Calculated properties

Crystal	Space group	Theory	Result
NaW2O6	P4/mmm	r2SCAN	width of the transparency window above the lowest plasmon 1.45 eV; spectral width of the hyperbolic region 0.00 eV; CIELAB chroma 67; lightness L* 34; a* value 67; b* value 3
AgSrI	P-3m1	r2SCAN+rVV10	width of the transparency window above the lowest plasmon 0.00 eV; spectral width of the hyperbolic region 0.29 eV; CIELAB chroma 32; lightness L* 64; a* value 1; b* value 32
CaTe₃	Im-3m	r2SCAN+rVV10	width of the transparency window above the lowest plasmon 0.54 eV; spectral width of the hyperbolic region 0.00 eV; CIELAB chroma 25; lightness L* 96; a* value -6; b* value 24
HgSr	Pm-3m	r2SCAN	width of the transparency window above the lowest plasmon 0.00 eV; spectral width of the hyperbolic region 0.00 eV; lightness L* 86; lowest plasma energy Ep over electric-field directions 5.43 eV; −ε′/ε″ (633 nm) 1.28; T_vis (10 nm film) 49 %
B2 RhY	-	r2SCAN	width of the transparency window above the lowest plasmon 0.01 eV; spectral width of the hyperbolic region 0.00 eV; CIELAB chroma 16; lightness L* 71; a* value 8; b* value 14
AcTeSe	P4/nmm	r2SCAN+rVV10	width of the transparency window above the lowest plasmon 0.48 eV; spectral width of the hyperbolic region 1.89 eV; CIELAB chroma 43; lightness L* 65; a* value 28; b* value 33
cubic MoBaO₃	-	r2SCAN	width of the transparency window above the lowest plasmon 1.26 eV; spectral width of the hyperbolic region 0.79 eV; CIELAB chroma 74; lightness L* 75; a* value -3; b* value 74
Li2MgCd	F-43m	r2SCAN	width of the transparency window above the lowest plasmon 0.00 eV; spectral width of the hyperbolic region 0.00 eV; CIELAB chroma 50; lightness L* 72; a* value 46; b* value -19
Mg₂LiSb	Fm-3m	r2SCAN	width of the transparency window above the lowest plasmon 0.00 eV; spectral width of the hyperbolic region 0.00 eV; CIELAB chroma 28; lightness L* 94; a* value -13; b* value 25
InKC₄	P6/mmm	r2SCAN+rVV10	width of the transparency window above the lowest plasmon 0.00 eV; spectral width of the hyperbolic region 0.43 eV; CIELAB chroma 25; lightness L* 66; a* value -16; b* value -18
Ag₃K₂BH₄	P3	r2SCAN+rVV10	width of the transparency window above the lowest plasmon 0.20 eV; spectral width of the hyperbolic region 2.30 eV; CIELAB chroma 8; lightness L* 85; a* value -3; b* value 8
MoTaS₄	Pmma	r2SCAN	width of the transparency window above the lowest plasmon 0.00 eV; spectral width of the hyperbolic region 0.22 eV; CIELAB chroma 5; lightness L* 65; a* value -3; b* value -4
CuNaTe₂	P4/nmm	r2SCAN+rVV10	width of the transparency window above the lowest plasmon 0.15 eV; spectral width of the hyperbolic region 2.03 eV; CIELAB chroma 24; lightness L* 78; a* value -5; b* value 23
Na4BaTe2	R-3m	r2SCAN+rVV10	width of the transparency window above the lowest plasmon 1.44 eV; spectral width of the hyperbolic region 0.93 eV; CIELAB chroma 14; lightness L* 52; a* value -7; b* value -12
Al₃Pt₂MgLi₂	P-4m2	r2SCAN	width of the transparency window above the lowest plasmon 0.00 eV; spectral width of the hyperbolic region 0.00 eV; CIELAB chroma 70; lightness L* 88; a* value -8; b* value 69
ZrHCl	R-3m	r2SCAN+rVV10	width of the transparency window above the lowest plasmon 0.63 eV; spectral width of the hyperbolic region 0.34 eV; CIELAB chroma 3; lightness L* 61; a* value 2; b* value -2